First-principles data

| compound | case | method | remark | shortest distance from the molecule's Ru to the surface's H [Å] | Δz of the precursor's Ru from the undisturbed layer's top heavy atom, positive above it [Å] | total Bader charge of the adsorbed molecule [e] |
|---|---|---|---|---|---|---|
| amorphous TiO2 with 4.1 OH per nm² | bis(ethylcyclopentadienyl)ruthenium adsorbed on a full inhibitor layer of (dimethylamino)trimethylsilane (bound by SiMe3(NMe2) + H* → SiC3H9* + C2H7N; 3.4 per nm²), less one molecule per cell,, 1.46 nm² cell | r²SCAN+rVV10 | one patch of a glass that a learned potential made | 2.56 | 0.2 | 0.05 |